Hg4ZnSe2Te3 [Imm2] / HSEsol / theoretical highest occupied to lowest unoccupied eigenvalue gap 0.000 eV
hafnium trisulfide [P2<sub>1</sub>/m], Hf-site Bi, 1 out of 8 / LAK (remark: doubtful: the k-points may have missed a band edge, or a crossing of bands) / theoretical highest occupied to lowest unoccupied eigenvalue gap 0.069 eV